We ran LDA on the Mo_W defect in tungsten iridium oxide (WIrO6) in No. 225 (1 in 4) (remark: doubtful: a missing or small moment may come from starting with too little spin, or none) and found that its cell spin magnetic moment is 0.001 μ_B and its largest local spin magnetic moment μ_spin is 0.001 μ_B.
We ran mTASK on the S_O defect (next to 3 Ni) in nickel zinc oxide (Ni3Zn2O8) in No. 12 (12.5% S) and found that its cell spin magnetic moment is 2 μ_B and its largest local spin magnetic moment μ_spin is 0.764 μ_B.
We ran AM05 on the Ba_Cs defect (next to 6 H) in Br1 Cs3 H2 in No. 164 (1 in 12) (remark: doubtful) and found that its cell spin magnetic moment is 0.393 μ_B and its largest local spin magnetic moment μ_spin is 0.006 μ_B.
When the N_O defect (4-fold site) in clinopyroxene NaMnGe2O6 (4.17% N) is calculated with r²SCAN+rVV10, the cell spin magnetic moment is 15 μ_B and the largest local spin magnetic moment μ_spin is 3.482 μ_B.
When the Co_Ti defect in karrooite (MgTi2O5) in No. 63 (1 in 12) is calculated with r²SCAN (remark: doubtful), the cell spin magnetic moment is 5 μ_B and the largest local spin magnetic moment μ_spin is 3.155 μ_B.
When Pt substituting for V in B-V2O5 in C2/c (1 in 8) is calculated with r²SCAN, the cell spin magnetic moment is 1 μ_B and the largest local spin magnetic moment μ_spin is 0.403 μ_B.
When the S_Br defect in Ba1 Br2 H2 O7 in No. 15 (1 in 4) is calculated with r²SCAN, the cell spin magnetic moment is 1 μ_B and the largest local spin magnetic moment μ_spin is 0.152 μ_B.
We ran SCAN+rVV10 on a neutral Sb vacancy (site 2 of 3) in Ga7P4Sb3 in Cm (42-atom cell) (remark: doubtful) and found that its cell spin magnetic moment is 0.368 μ_B and its largest local spin magnetic moment μ_spin is 0.041 μ_B.
We ran AM05 on the V_Sn⁰ defect in tin chromium telluride (SnCr2Te4) in No. 141 (28-atom cell) (remark: doubtful: the moment doesn't fit the electron count, so bands are partly filled on this k-mesh) and found that its cell spin magnetic moment is 23.71 μ_B and its largest local spin magnetic moment μ_spin is 3.239 μ_B.
When the Ni_Ag defect in Ag1 C1 N1 O1 in No. 11 (1 in 8) is calculated with optB88-vdW, the cell spin magnetic moment is 1 μ_B and the largest local spin magnetic moment μ_spin is 0.908 μ_B.
We ran LDA on the Nb_Ti defect in anatase TiO2 (under -1% of biaxial strain in the (001) plane, 25% Nb) (remark: doubtful) and found that its cell spin magnetic moment is 0.064 μ_B and its largest local spin magnetic moment μ_spin is 0.018 μ_B.
We ran OFR2 on the As_S defect (next to 1 Th) in cesium barium thorium sulfide (Cs2BaThS4) in No. 10 (6.25% As) and found that its cell spin magnetic moment is 1.006 μ_B and its largest local spin magnetic moment μ_spin is 0.328 μ_B.
We ran r²SCAN+rVV10 on the V_As⁰ defect (site 2 of 3) in Al8 As3 P2 Sb3 in No. 8 (32-atom cell) (remark: doubtful) and found that its cell spin magnetic moment is 0.111 μ_B and its largest local spin magnetic moment μ_spin is 0.038 μ_B.
When the Mo_Ti defect in ilmenite NiTiO3 in No. 148 (7.14% Mo) is calculated with LDA (remark: not the ground state; doubtful), the cell spin magnetic moment is 26 μ_B and the largest local spin magnetic moment μ_spin is 1.485 μ_B.
We ran optPBE-vdW on the V_F⁰ defect in Al1 F1 O4 Se1 in No. 2 (28-atom cell) and found that its cell spin magnetic moment is 1 μ_B.
We ran TASK on the Al_i⁰ defect in barium aluminum niobium oxide (Ba2AlNbO6) in No. 123 (30-atom cell) (remark: doubtful: the moment doesn't fit the electron count, so bands are partly filled on this k-mesh) and found that its cell spin magnetic moment is 2.875 μ_B and its largest local spin magnetic moment μ_spin is 0.837 μ_B.
When the V_Na⁰ defect in sodium silver chloride (Na2AgCl3) in No. 139 (30-atom cell) is calculated with r²SCAN (remark: doubtful), the cell spin magnetic moment is 1.001 μ_B.
When the W_Mn defect in manganese palladium oxide (MnPdO4) in No. 2 (1 in 6) is calculated with r²SCAN+rVV10 (remark: doubtful: the moment doesn't fit the electron count, so bands are partly filled on this k-mesh), the cell spin magnetic moment is 3.835 μ_B and the largest local spin magnetic moment μ_spin is 2.641 μ_B.
We ran BLYP on the Ba_Rb defect in rubidium potassium calcium antimonide (RbKCa2Sb2) in No. 99 (1 in 4) (remark: doubtful) and found that its cell spin magnetic moment is 0.333 μ_B and its largest local spin magnetic moment μ_spin is 0.015 μ_B.
When the Bi_Te defect (next to 6 Li and 3 Na) in sodium lithium telluride (NaLiTe) in No. 189 (1 in 9) is calculated with BLYP (remark: doubtful), the cell spin magnetic moment is 0.407 μ_B and the largest local spin magnetic moment μ_spin is 0.208 μ_B.
When the Pt_Cu defect in 2H-ScCuO2 (1 in 8) is calculated with r²SCAN+rVV10, the cell spin magnetic moment is 1 μ_B and the largest local spin magnetic moment μ_spin is 0.255 μ_B.
We ran PBEsol on a neutral Cd vacancy (site 1 of 2) in Cd3ZnS4 in Amm2 (32-atom cell) (remark: doubtful) and found that its cell spin magnetic moment is 0.286 μ_B and its largest local spin magnetic moment μ_spin is 0.045 μ_B.
When Ge substituting for Al in AlVO4 in F-43m (12.5% Ge) is calculated with r²SCAN, the cell spin magnetic moment is 1 μ_B and the largest local spin magnetic moment μ_spin is 0.198 μ_B.
When the Te_Br defect in a sheet of CuC2NH2Br (25% Te) is calculated with PBEsol (remark: doubtful), the cell spin magnetic moment is 0.333 μ_B and the largest local spin magnetic moment μ_spin is 0.079 μ_B.